## Ca5BiP2 (space group I4/mcm)
r2SCAN+rVV10 results
electron effective mass: 0.52 m_e

## Mn₃SiS₂F₆ (space group C2)
r2SCAN+U results
electron effective mass: 0.62 m_e

## MnGeO₃ (space group Pmma)
r2SCAN+U results
electron effective mass: 0.35 m_e

## MnCuFrF₆ (space group P1̄)
r2SCAN+U results
electron effective mass: 8.40 m_e

## K₂OsO₆H₆ (space group P1̄)
DFT-r2SCAN results
electron effective mass: 31.00 m_e

## Rb₈Br₃Cl₄ (space group C2/m)
r2SCAN+rVV10 results
electron effective mass: 0.79 m_e

## CrV2O6 (space group P-1)
r2SCAN+U results
electron effective mass: 4.50 m_e

## MnPdF6 (space group R-3)
r2SCAN+U results
electron effective mass: 7.20 m_e

## GeNbSe₄ (space group P2₁)
r2SCAN+rVV10 results
electron effective mass: 0.56 m_e

## VHg₃O₂F₆ (space group C2/m)
r2SCAN+U+rVV10 results
electron effective mass: 1.20 m_e

## Fe₂TlRbI₈ (space group C2/m)
r2SCAN+U+rVV10 results
electron effective mass: 15.00 m_e

## NbSr₅N₄F₂ (space group Amm2)
DFT-r2SCAN results
electron effective mass: 1.20 m_e

## TcMnMg₂N₄ (space group P2)
DFT-r2SCAN results
electron effective mass: 1.40 m_e

## NbI₃ (space group C2/c)
r2SCAN+rVV10 results
electron effective mass: 9.10 m_e

## Ag₃C₂O₆ (space group P1̄)
r2SCAN+rVV10 results
electron effective mass: 11.00 m_e

## OsFe₂Cl₈ (space group P1̄)
r2SCAN+U+rVV10 results
electron effective mass: 25.00 m_e

## PuRb₄O₅ (space group I4/m)
DFT-r2SCAN results
electron effective mass: 37.00 m_e

## Ni(CO3)(O2) (space group P1)
r2SCAN+U+rVV10 results
electron effective mass: 21.00 m_e